Calculated properties

Compound & Case & Method & Remark & Result \\
\hline
clean Ge(001)-(2×1) & reaction PH3(g) → PH2* + H* (dissociative adsorption) at neighbouring atoms of two dimers in one row (bare Ge and bare Ge), A = 2.56 nm² per surface cell & transition-state theory on r2SCAN+rVV10 & this method missed its lab check on barriers & base-10 logarithm of the per-site rate (s⁻¹, per free site) of barrier crossing from the gas at 1 Torr and 500 °C 4.7; log₁₀ of the first-order rate constant for reaction from the adsorbed state, in s⁻¹, at 300 °C 7.5; log₁₀ of the first-order rate constant for reaction from the adsorbed state, in s⁻¹, at 400 °C 8.2; log₁₀ of the first-order rate constant for reaction from the adsorbed state, in s⁻¹, at 500 °C 8.7 \\
a free-standing (110) film of 8 cation layers cut from tetragonal (P42/nmc) HfO2 & indexed on a 3.6 × 3.6 × 5.2 Å cell, in-plane lattice relaxed, with areas as cut, bare & r2SCAN+rVV10 & not checked against measurements & mean bond length in cation plane 1 from each surface, averaged over both sides 2.045 Å; mean bond length in cation plane 2 from each surface, averaged over both sides 2.120 Å; mean bond length in cation plane 3 from each surface, averaged over both sides 2.148 Å; mean bond length in cation plane 4 from each surface, averaged over both sides 2.146 Å \\